First-principles data

Formula, Space group, Theory, Result
Cs2Au2ThSe4, "C2/m, #12", r²SCAN+rVV10, Au-site Vzz 31.8 ×10²¹ V/m²; asymmetry parameter η of the Au EFG tensor 0.23
Na2PdPtIn4, "Amm2, #38", r2SCAN, Pt-site Vzz 11.5 ×10²¹ V/m²; asymmetry parameter η of the Pt EFG tensor 0.85
MnPd3Pt, "Cmcm, #63", r2SCAN, Pt-site Vzz 2.42 ×10²¹ V/m²; asymmetry parameter η of the Pt EFG tensor 0.01
BiPtTe, Pmn21, r²SCAN+rVV10, Pt-site Vzz -4.76 ×10²¹ V/m²; asymmetry parameter η of the Pt EFG tensor 0.73
HgCdSnSe4, "I-4, #82", r²SCAN+rVV10, Hg-site Vzz 2.54 ×10²¹ V/m²; asymmetry parameter η of the Hg EFG tensor 0.00; modulus of the mercury nuclear quadrupole coupling e²Qq/h 23.7 MHz; maximum mercury nuclear quadrupole resonance (NQR) frequency 11.9 MHz
SrHfTiIr2, "I-4m2, #119", r2SCAN, Ir-site Vzz -31.9 ×10²¹ V/m²; asymmetry parameter η of the Ir EFG tensor 0.08; modulus of the iridium nuclear quadrupole coupling e²Qq/h 630 MHz; maximum iridium nuclear quadrupole resonance (NQR) frequency 315 MHz
LaAu2Al2, "I4/mmm, #139", r2SCAN, Au-site Vzz 4.14 ×10²¹ V/m²; asymmetry parameter η of the Au EFG tensor 0.00
Ta2Pd4Pt, "C2/m, #12", r2SCAN, Ta-site Vzz 2.03 ×10²¹ V/m²; Pt-site Vzz -22.7 ×10²¹ V/m²; asymmetry parameter η of the Pt EFG tensor 0.07
BaPt3Ag2, P6/mmm, r2SCAN, Pt-site Vzz -20.8 ×10²¹ V/m²; asymmetry parameter η of the Pt EFG tensor 0.80
Sc3IrIn2Al3, "P-62m, #189", r2SCAN, Ir-site Vzz -11.7 ×10²¹ V/m²; asymmetry parameter η of the Ir EFG tensor 0.00
YAuSi, "P63/mmc, #194", r2SCAN, Si-site Vzz -0.70 ×10²¹ V/m²
Cs2Pa3OsO12, "R-3m, #166", r2SCAN, Os-site Vzz 24.5 ×10²¹ V/m²; asymmetry parameter η of the Os EFG tensor 0.95
La5HgTe4, "I4/m, #87", r²SCAN+rVV10, Hg-site Vzz -6.01 ×10²¹ V/m²; asymmetry parameter η of the Hg EFG tensor 0.00; modulus of the mercury nuclear quadrupole coupling e²Qq/h 56.3 MHz; maximum mercury nuclear quadrupole resonance (NQR) frequency 28.1 MHz
Sr8Pt2Au3, "Cmmm, #65", r2SCAN, Pt-site Vzz -2.78 ×10²¹ V/m²; asymmetry parameter η of the Pt EFG tensor 0.72
Y6PtTe5, "C2/m, #12", r²SCAN+rVV10, Pt-site Vzz -8.08 ×10²¹ V/m²; asymmetry parameter η of the Pt EFG tensor 0.14
MoOs3, P63/mmc, r2SCAN, Os-site Vzz -7.06 ×10²¹ V/m²; asymmetry parameter η of the Os EFG tensor 0.21
TaPt6Zn, "P4/mmm, #123", r2SCAN, Ta-site Vzz -1.28 ×10²¹ V/m²; modulus of the tantalum nuclear quadrupole coupling e²Qq/h 98.5 MHz; maximum tantalum nuclear quadrupole resonance (NQR) frequency 21.1 MHz
LaIrInGa4, P4/mmm, r2SCAN, Ir-site Vzz 1.67 ×10²¹ V/m²; asymmetry parameter η of the Ir EFG tensor 0.00
Ni3Pt2, R-3m, r2SCAN, Pt-site Vzz 6.64 ×10²¹ V/m²; asymmetry parameter η of the Pt EFG tensor 0.00
YPt6B2, "P6/mmm, #191", r2SCAN, Pt-site Vzz 16.2 ×10²¹ V/m²; asymmetry parameter η of the Pt EFG tensor 0.24; B-site Vzz -0.12 ×10²¹ V/m²
Ta6Nb5Au, "Immm, #71", r2SCAN, Au-site Vzz -2.54 ×10²¹ V/m²; asymmetry parameter η of the Au EFG tensor 0.86; modulus of the gold nuclear quadrupole coupling e²Qq/h 33.6 MHz; maximum gold nuclear quadrupole resonance (NQR) frequency 18.8 MHz
Y4HfIr5, "P4/mmm, #123", r2SCAN, Hf-site Vzz 2.02 ×10²¹ V/m²; modulus of the hafnium nuclear quadrupole coupling e²Qq/h 165 MHz; maximum hafnium nuclear quadrupole resonance (NQR) frequency 35.3 MHz
Rb4IrO6, "R-3c, #167", r2SCAN, Ir-site Vzz 22.7 ×10²¹ V/m²; asymmetry parameter η of the Ir EFG tensor 0.16; modulus of the iridium nuclear quadrupole coupling e²Qq/h 448 MHz; maximum iridium nuclear quadrupole resonance (NQR) frequency 225 MHz
Ac4IrBr5, "Immm, #71", r²SCAN+rVV10, Ir-site Vzz -44.3 ×10²¹ V/m²; asymmetry parameter η of the Ir EFG tensor 0.51; modulus of the iridium nuclear quadrupole coupling e²Qq/h 874 MHz; maximum iridium nuclear quadrupole resonance (NQR) frequency 455 MHz
LaAg2Au2, I4/mmm, r2SCAN, Au-site Vzz -28.6 ×10²¹ V/m²; asymmetry parameter η of the Au EFG tensor 0.00; modulus of the gold nuclear quadrupole coupling e²Qq/h 378 MHz; maximum gold nuclear quadrupole resonance (NQR) frequency 189 MHz
Ca2Ir5InB2, "P4/mbm, #127", r2SCAN, B-site Vzz -0.27 ×10²¹ V/m²; asymmetry parameter η of the B EFG tensor 0.81
Ba2AgAu, "P21/m, #11", r2SCAN, Au-site Vzz 10.3 ×10²¹ V/m²; asymmetry parameter η of the Au EFG tensor 0.21; modulus of the gold nuclear quadrupole coupling e²Qq/h 136 MHz; maximum gold nuclear quadrupole resonance (NQR) frequency 68.7 MHz
SrCaAu4, "P6/mmm, #191", r2SCAN, Au-site Vzz 24.3 ×10²¹ V/m²; asymmetry parameter η of the Au EFG tensor 0.00; modulus of the gold nuclear quadrupole coupling e²Qq/h 322 MHz; maximum gold nuclear quadrupole resonance (NQR) frequency 161 MHz
NbAuIn2, P4/mmm, r2SCAN, Au-site Vzz 23.5 ×10²¹ V/m²; asymmetry parameter η of the Au EFG tensor 0.00
KYHgSe3, "Cmcm, #63", r²SCAN+rVV10, Hg-site Vzz -18.1 ×10²¹ V/m²; asymmetry parameter η of the Hg EFG tensor 0.47; modulus of the mercury nuclear quadrupole coupling e²Qq/h 169 MHz; maximum mercury nuclear quadrupole resonance (NQR) frequency 87.8 MHz
Sr4RhBi, "C2/c, #15", r2SCAN, Rh-site Vzz -7.29 ×10²¹ V/m²; asymmetry parameter η of the Rh EFG tensor 0.77; Bi-site Vzz 17.7 ×10²¹ V/m²; asymmetry parameter η of the Bi EFG tensor 0.25; modulus of the bismuth nuclear quadrupole coupling e²Qq/h 181 MHz; maximum bismuth nuclear quadrupole resonance (NQR) frequency 30.0 MHz
Sc5Ni2PtIn2, P4/mbm, r2SCAN, Pt-site Vzz 9.14 ×10²¹ V/m²; asymmetry parameter η of the Pt EFG tensor 0.00